DFT results

When D024 Pt₃Ti (P6₃/mmc) (+2% biaxial strain in (0001), no Poisson relaxation) is calculated with r2SCAN (remark: doubtful: the average over energy may be far from the value at the Fermi level itself, and can even change the other way), the density of states N(E) averaged over approximately EF ± 0.4 eV is 0.521 states/eV per atom.
We ran r2SCAN on rhombohedral intermetallic LaNi₄Al₃ (R3̄m) and found that its mass per unit volume is 6.280 g/cm^3, its average nearest-neighbor distance ⟨dNN⟩ is 2.474 Å, its length of lattice vector a is 4.030 Å, its unit-cell parameter c is 25.64 Å and its mean first-shell distance at the Ni site is 2.579 Å.
When cubic MoMnAs (molybdenum manganese arsenide) (F4̄3m) is calculated with PBEsol, the computed band-gap energy is 0.0 eV.
We ran r2SCAN on CaScPb6 (P4/mmm) and found that its formation energy is -0.3 eV/atom.